{"compound": "Cu3BS4", "space_group": "I-42m", "system": "neutral Cu vacancy, Cu-rich", "method": "r²SCAN", "formation enthalpy [eV]": 1.58}
{"compound": "Sc3Cu4Si4", "space_group": "Immm", "method": "r²SCAN+rVV10", "density ρ [g/cm³]": 5.12, "E_hull (compound itself excluded from the hull) [meV atom⁻¹]": -35, "cohesive energy per atom [eV/atom]": 5.07, "density of states at the Fermi energy [per eV per atom]": 0.20}
{"compound": "ordered Ba0.5Sr0.5Fe2O4", "space_group": "P-31m", "method": "r²SCAN+U", "ΔHf [eV/atom]": -2.17}
{"compound": "Ti16Fe12CdCa3O48", "space_group": "R3", "method": "r²SCAN+U", "average volume per atom [Å³/atom]": 10.4}
{"compound": "Pt24FeCa7O48", "space_group": "Cmmm", "method": "r²SCAN", "ΔHf [eV/atom]": -1.19}
{"compound": "Cd2Ga2O5", "space_group": "R3m", "system": "(11-20) surface", "method": "r²SCAN", "γ_surf [J/m2]": 0.55}
{"compound": "VTiBa2S6", "space_group": "P-3m1", "system": "(10-10) facet", "method": "r²SCAN", "ΔE_ads of undissociated H2O at the r²SCAN level [eV]": -0.66}
{"compound": "Hf3GaN2", "space_group": "P63/mmc", "system": "(20-21) facet", "method": "r²SCAN", "γ_surf [J/m2]": 1.85}
{"compound": "IrHfGe", "space_group": "Pnma", "method": "r²SCAN", "density ρ [g/cm³]": 14.93, "E_hull (compound itself excluded from the hull) [meV atom⁻¹]": -79, "cohesive energy per atom [eV/atom]": 6.68, "density of states at the Fermi energy [per eV per atom]": 0.58}
{"compound": "Hf4ZnN3", "space_group": "P63/mmc", "system": "neutral nitrogen-site vacancy", "method": "r²SCAN", "M_tot(with vacancy) − M_tot(pristine) [Bohr magnetons]": 0.00}
{"compound": "La5Ru2", "space_group": "C2/c", "system": "(201) surface", "method": "r²SCAN", "remark": "perhaps lowered by a distortion", "γ_surf [J/m2]": 0.76}
{"compound": "Ca2Ge7O16", "space_group": "P-4b2", "system": "(201) facet", "method": "r²SCAN", "remark": "about 1.2 eV more on a face of like energy", "semi-local DFT electron affinity (EA) [eV]": 3.49, "ionization potential (semilocal DFT) [eV]": 7.34}